Simulation summary

La2Rh3Zn (space group R-3m, no. 166), In substituting for Zn, 1 in every 4 substituted by r²SCAN+SOC -> substitution energy -0.01 eV
Al5N3O3 (space group Pmm2, no. 25), F substituting for O (2-fold site), 1 in every 12 substituted by AM05 -> theoretical largest energy gap near the Fermi level 3.615 eV, theoretical E_LUMO − E_HOMO 0.000 eV
ScNi2Sb (space group P6_3/mmc, no. 194) by DFT (PBEsol) -> stiffness matrix element C33 192.4 GPa, stiffness matrix element C44 66.84 GPa, Poisson's ratio ν_H in the Hill approximation 0.296, polycrystalline longitudinal sound velocity 5.450 km s⁻¹, v_t (polycrystal) 2.934 km s⁻¹, Debye temperature from elastic wave velocities 392.2 K
V2AlC MAX phase by PBEsol+DMFT -> largest lasting magnetic moment of any d shell in the paramagnetic regime 0.153 μ_B, max. instantaneous d moment 1.799 μ_B
BaCu2Si (space group Pmmn), (100) surface, 12.5 Å film by vdW-DF-cx (remark: doubtful: it includes the strain energy of another functional's geometry) -> surface energy σ 1.05 J m-2
Sr7Ag3 (space group P6_3mc, no. 186), Li substituting for Ag, 8.33% Li doping by DFT (PBEsol) -> density of states N(E) averaged over approximately E_F ± 0.4 eV 0.893 states/eV per atom
Sr2Cu4GeAs3 (space group C222) by DFT (PBEsol) (remark: doubtful: it relaxed to a cell whose proportions differ from the given one's by over 8%) -> density of states N(E) averaged over approximately E_F ± 0.4 eV 0.309 states/eV per atom
Pt5Ag3 (space group C2/m, no. 12) by rev-vdW-DF2 -> density of states N(E) averaged over approximately E_F ± 0.4 eV 0.942 states/eV per atom
Ti4Co7Ge3Si3 (space group R3m, no. 160), neutral Ge on the Co site (6-fold site), supercell size: 34 atoms, reference: pure elements by r2SCAN meta-GGA -> defect formation energy 4.37 eV
Au4InSn2 (space group Pbam, no. 55), Pt substituting for Au (next to 2 Au, 2 In and 3 Sn), 1 in every 16 substituted by AM05 (remark: doubtful: it includes the strain energy of another functional's geometry) -> substitution energy -0.36 eV
La2ZnO2 (space group I4/mmm), neutral La interstitial, 25-atom cell, from the pure elements by HSE06 hybrid DFT (remark: doubtful: it includes the strain energy of another functional's geometry) -> defect formation energy 2.95 eV
(10-10) HfCoAl surface (space group P-62m, no. 189), 5.9 Å thick film by r2SCAN meta-GGA (remark: doubtful) -> density of states N(E) averaged over approximately E_F ± 0.2 eV 0.859 states/eV per atom
Mn2Co5 (space group C2/m, no. 12) by DFT (PBEsol) -> cell volume per atom 10.3 A^3/atom
BaSrInGaO5 (space group Cm) by DFT (PBEsol) -> average distance d_avg from Ba to the 9 nearest atoms 2.854 Å, average distance d_avg from Sr to the 9 nearest atoms 2.818 Å
Hf4AlGaS (space group P-1, no. 2) by PET-OMAD-S (machine-learned potential) -> G_H 63.54 GPa, Young's modulus E in the Hill approximation 162.0 GPa, frequency of the highest optical mode at Γ in the computed cell 405.4 cm^-1, E_mix (ref. Hf4Ga2S and Hf4Al2S, both C2/m) 0.820 meV/atom, Poisson's ratio ν_H in the Hill approximation 0.275, polycrystalline longitudinal sound velocity 4.361 km s⁻¹
ferberite (FeWO4) (space group P2/c, no. 13), (001) slab, 4.9 Å thick film by r²SCAN+rVV10 -> maximum site-projected spin moment 3.359 μ_B
(010) La3ScO6 surface (space group Amm2, no. 38), 4.7 Å thick film by DFT (PBEsol) (remark: doubtful: the cell's symmetry or starting geometry may have kept it from a lower structure) -> valence band maximum below the vacuum level 3.91 eV
MgLaPdAg (space group R3m, no. 160) by r2SCAN meta-GGA -> lattice parameter a 4.676 Å, cell parameter along the c axis 14.54 Å, density 6.832 g cm⁻³, nearest-neighbor distance averaged over all atoms 2.838 Å, minimum distance between any two atoms 2.742 Å
(110) WMo2Co2 surface (space group I4mm, no. 107), 4.4 Å thick film by r2SCAN meta-GGA (remark: doubtful) -> electron work function 4.87 eV
(110) ordered Mg0.5Zn0.5Sc surface (space group Fm-3m, no. 225), 7.3 Å thick film by DFT (PBEsol) -> theoretical energy band gap 0.00 eV
BaSbAs2 (space group C2/m, no. 12), neutral Ba vacancy, supercell size: 32 atoms, reference: pure elements by DFT (PBEsol) -> defect formation energy 3.69 eV
Ta4VGe3 (space group I4/mcm, no. 140) by PET-OMAD-S (machine-learned potential) -> cell volume per atom 15.6 A^3/atom
(10-10) Fe6Ge2P surface (space group P-62m, no. 189), 21.8 Å thick film by DFT (PBEsol) -> electron work function 4.72 eV
Sn3Te2S2 (space group C2/m) by DFT (PBEsol) -> density of states N(E) averaged over approximately E_F ± 0.2 eV 0.397 states/eV per atom, G_H 16.41 GPa, Young's modulus E in the Hill approximation 42.33 GPa, Poisson's ratio ν_H in the Hill approximation 0.289, polycrystalline longitudinal sound velocity 3.131 km s⁻¹, v_t (polycrystal) 1.705 km s⁻¹